Computed values

DFT (r2SCAN) gives yttrium monochloride [P6₃/mmc, #194] a magnetic moment of 0.00 μB/atom.
In the lab, CuSbS2 (Pnma) shows a density of 4.98 g/cm³ (orthorhombic). r2SCAN+D4 gives chalcostibite CuSbS2 [Pnma] a mass density of 5.03 g/cm3 and an energy relative to competing phases of 3 meV/atom.
hybrid DFT (HSE06) predicts that Cl2 Hg1 Li2 [I4/mmm, #139] has a calculated electronic band gap of 1.75 eV.
DFT (r2SCAN) gives CsTaWO6 [Ima2] (no spin) an E_form of -2.73 eV/atom.